{"formula": "NaCu2Br3", "sg": "Cmcm, No. 63", "xc": "PBE", "remark": "doubtful", "hole effective mass (harmonic mean over directions) [m0]": 2.235}
{"formula": "cubic Si3N4", "case": "at 4 GPa", "xc": "GFN1-xTB (tight binding)", "hole effective mass (harmonic mean over directions) [m0]": 0.902}
{"formula": "MgGeNP", "sg": "P3m1", "case": "+1% uniaxial strain along [11-20]", "xc": "LAK", "hole effective mass (harmonic mean over directions) [m0]": 0.399}
{"formula": "ordered Hf0.5Ti0.5S3", "case": "nanosheet, isotropic in-plane strain of -2%", "xc": "PBEsol", "remark": "doubtful: the gap is so narrow that the bands may be inverted", "hole effective mass (harmonic mean over directions) [m0]": 0.346}
{"formula": "3C-SiC", "case": "under uniaxial strain of +2% in the [110] direction", "measured": "unstrained SiC (3C, F-43m): hole mass = 0.45 m_e", "xc": "vdW-DF-cx", "hole effective mass (harmonic mean over directions) [m0]": 0.503, "E_strained − E_unstrained [meV per atom]": 5.759, "axial stress under uniaxial loading (tensile positive) [GPa]": 8.578}
{"formula": "ordered Sr0.5Ca0.5HfO3", "sg": "P4/mmm, No. 123", "xc": "LDA", "remark": "doubtful", "hole effective mass (harmonic mean over directions) [m0]": 1.244}
{"formula": "HfSn2GeO8", "sg": "Pmmm", "xc": "PBEsol", "hole effective mass (harmonic mean over directions) [m0]": 1.747, "Voigt–Reuss–Hill shear modulus [GPa]": 95.72, "Hill-averaged Young's modulus [GPa]": 248.5, "Poisson's ratio from the Hill-averaged bulk and shear moduli": 0.298, "polycrystalline longitudinal sound velocity [km s⁻¹]": 6.734}
{"formula": "ordered K0.5Li0.5BiO3", "sg": "R3, No. 146", "case": "in the KLiNb2O6 lattice", "xc": "PBEsol", "remark": "doubtful", "hole effective mass (harmonic mean over directions) [m0]": 2.415}